Simulation summary

Crystal; Space group; Method; Result
Au₂CuSc; Pmmn; r²SCAN; "interband imaginary permittivity ε″ at 0.5 eV 82; interband imaginary permittivity ε″ at 0.75 eV 36; interband imaginary permittivity ε″ at 1 eV 23; interband imaginary permittivity ε″ at 1.25 eV 21; interband imaginary permittivity ε″ at 1.5 eV 15; interband imaginary permittivity ε″ at 2 eV 11"
Sc2RuPt3Si4; P-4m2; r²SCAN; interband ε2 averaged over 800–2500 nm 28